We ran r²SCAN on YHf2Zn6 intermetallic (No. 191) and found that its absorption cross section per particle volume (C_abs/V) for a small sphere immersed in water, 400 to 700 nm is 20 μm²/μm³ and its absorption cross section per particle volume (C_abs/V) for a small sphere immersed in water, 700 to 1350 nm is 6.4 μm²/μm³. When C6H2K2N2O4 (No. 62) is calculated with r2SCAN+rVV10, the band gap pressure coefficient is -12.4 meV/GPa, the calculated band-gap deformation potential dE_g/d ln V is 0.35 eV, the calculated volume deformation potential of the minimum direct band gap is 0.35 eV and the inverse volume compressibility is 28.0 GPa. We ran r²SCAN on the magnesium manganese cobalt carbide MgMnCo2C (No. 123) and found that its heat of formation is 0.02 eV atom⁻¹. When the manganese ruthenium iridium germanide MnRuIrGe (No. 216) is calculated with r²SCAN, the net magnetic moment μ is 0.00 μ_B/atom.